Computed values

formula  case  functional  remark  height of the middle anion above the metals' mean at s = 2.94 Å [Å]  height of the middle anion above the metals' mean at s = 3.35 Å [Å]  height of the middle anion above the metals' mean at s = 3.76 Å [Å]  height of the middle anion above the metals' mean at s = 4.29 Å [Å]  height of the middle anion above the metals' mean at s = 4.71 Å [Å]  height of the middle anion above the metals' mean at s = 5.22 Å [Å]
an α-In2Se3-type monolayer of In2S3  at -1% biaxial strain, uniform polarization reversal at fixed lattice, starting with the fourfold metal below and sixfold above, s is the path length over all atoms  r²SCAN+rVV10  not checked against measurements  0.01  -0.03  -0.12  -0.23  -0.30  -0.36